First-principles data

| Formula | Space group | Case | Method | Result |
|---|---|---|---|---|
| CoIrSi | Pnma, #62 | - | r2SCAN meta-GGA | net moment 0.0 μB/atom |
| AgCdAlTe₃ | Cm, #8 | H interstitial (Hᵢ) | r2SCAN+rVV10, against HSE06's band edges | defect's donor level, below the conduction-band bottom 0.91 eV; defect's acceptor level, above the valence-band top 0.41 eV; defect's deepest level, from the nearer band edge 0.41 eV; formation energy of interstitial H⁺ at the valence-band top 1.20 eV |
| CsTa3W4SnSb2 | C2/m | - | r2SCAN+rVV10 | energy of formation -0.1 eV/atom |
| ZnBeS₂ | Pmc2₁, #26 | - | r2SCAN meta-GGA | shear modulus 46 GPa; Young's modulus 117 GPa |